DFT results

Task: estimate the BLYP result for Ti3Ag2NiGaAl2 (Amm2, No. 38) (remark: doubtful: it includes the strain energy of another functional's geometry).
Answer: formation energy -0.2 eV/atom